Simulation summary

SevenNet-l3i5 (machine-learned potential) predicts that orthorhombic Cr2InB2 (Cmmm) (+4.5% [010] uniaxial strain, lateral dimensions fixed) has a strain energy of 11.26 meV per atom and an applied uniaxial stress (σ > 0 for tension) of 6.610 GPa.
DFT-r2SCAN gives tetragonal MgAg2SnS4 (P-42m) ((001) plane strained biaxially by -1%) a strain energy of 0.766 meV per atom and a mean biaxial stress (tension positive) of -0.517 GPa.
DFT (LDA) gives wurtzite magnesium selenide (+0.75% uniaxial deformation along [11-20]) a strain energy of 0.184 meV per atom and an applied uniaxial stress (σ > 0 for tension) of 0.313 GPa.
r²SCAN+D3(BJ) predicts that rhombohedral zirconium(IV) sulfide (R-3m) ((0001) plane strained biaxially by -2%) has a strain energy of 10.17 meV per atom and a mean biaxial stress (tension positive) of -3.581 GPa.
r²SCAN-L gives tetragonal LaAuGa6 (P4/mmm) ((100) plane strained biaxially by -2%) (remark: doubtful) a strain energy of 5.642 meV per atom.
r²SCAN+D4 predicts that InAl3Sb2As2 (Cm) (+1.6% biaxial strain in the (010) plane) has a strain energy of 5.425 meV per atom and a mean biaxial stress (tension positive) of 1.977 GPa.
MACE-MPA-0 (machine-learned potential) predicts that orthorhombic ordered Ga0.5Al0.5N (Pmc21) (-3% biaxial (001) strain at constant perpendicular cell length) has a strain energy of 30.36 meV per atom and a mean biaxial stress (tension positive) of -15.71 GPa.
SOGGA predicts that tetragonal GaAl2BN4 (I-4) ((001) plane strained biaxially by -1%) has a strain energy of 2.068 meV per atom and a mean biaxial stress (tension positive) of -3.472 GPa.
MACE-MPA-0 (machine-learned potential) gives orthorhombic ruthenium diboride ((100) plane strained biaxially by -1%) a strain energy of 3.652 meV per atom and a mean biaxial stress (tension positive) of -6.635 GPa.
r²SCAN+D3(BJ) predicts that CsNO3 (Pmmn) (+2% biaxial strain in the (100) plane) has a strain energy of 2.226 meV per atom and a mean biaxial stress (tension positive) of 0.972 GPa.
BLYP gives Ga2Se2Te (I41md) (+4.5% biaxial strain in the (100) plane) a strain energy of 16.29 meV per atom and a mean biaxial stress (tension positive) of 1.716 GPa.
DFT-PBEsol gives monoclinic GaAl2N2P (Cm) ((100) plane strained biaxially by +1.2%) a strain energy of 3.326 meV per atom and a mean biaxial stress (tension positive) of 3.362 GPa.
PET-OMat-S (machine-learned potential) predicts that tetragonal RuSn2 (I4/mcm) (+1.6% biaxial (100) strain at constant perpendicular cell length) has a strain energy of 8.396 meV per atom and a mean biaxial stress (tension positive) of 4.001 GPa.
WC gives wurtzite BeSe (P63mc) (+1.5% biaxial strain in the (11-20) plane) a strain energy of 3.866 meV per atom and a mean biaxial stress (tension positive) of 2.587 GPa.
r²SCAN+D3(BJ) gives monoclinic RbNaMgO2 (C2/c) ((001) plane strained biaxially by +1.5%) a strain energy of 2.313 meV per atom and a mean biaxial stress (tension positive) of 1.564 GPa.
r²SCAN+D3(BJ) predicts that AgAuCl4 (C2/c) (-1% biaxial strain in the (001) plane) has a strain energy of 0.284 meV per atom and a mean biaxial stress (tension positive) of -0.189 GPa.
DFT-r2SCAN gives monoclinic InGaAl4N3P3 (Cm) (+3% [100] uniaxial strain, lateral dimensions fixed) a strain energy of 9.168 meV per atom and an applied uniaxial stress (σ > 0 for tension) of 6.077 GPa.
PET-OMat-S (machine-learned potential) gives tetragonal MgHgZn2Se4 (P-4m2) ((001) plane strained biaxially by -3%) a strain energy of 8.675 meV per atom and a mean biaxial stress (tension positive) of -1.813 GPa.
PET-MAD-S 1.6 (machine-learned potential) gives Bi2WO6 (Aea2) (-2.25% uniaxial strain along [010], other dimensions held) a strain energy of 2.488 meV per atom and an applied uniaxial stress (σ > 0 for tension) of -2.553 GPa.
DFT-r2SCAN gives monoclinic Sc2InAlN4 (C2/m) (-0.8% uniaxial deformation along [100]) a strain energy of 0.919 meV per atom and an applied uniaxial stress (σ > 0 for tension) of -3.076 GPa.
OFR2 gives cubic NaSrAlH6 (F-43m) (+4.5% [001]/[110] shear strain) a strain energy of 2.381 meV per atom and a τ_shear of 1.244 GPa.
GFN1-xTB (tight binding) predicts that In2Al2P3As (R3m) (-1% uniaxial strain along [0001]) has a strain energy of 0.578 meV per atom and an applied uniaxial stress (σ > 0 for tension) of -0.763 GPa.
DFT-PBEsol gives Pb3O4 (Pbam) (+0.75% biaxial strain in the (100) plane) a strain energy of 0.814 meV per atom and a mean biaxial stress (tension positive) of 1.030 GPa.
PET-MAD-S 1.6 (machine-learned potential) gives half-Heusler ScPtSb (-3% biaxial (110) strain at constant perpendicular cell length) a strain energy of 35.04 meV per atom and a mean biaxial stress (tension positive) of -9.387 GPa.